Calculated properties

formula & symmetry & method & atomic volume [Å³/atom] \\
\hline
SrZn2N2 & P2/m & r²SCAN & 15 \\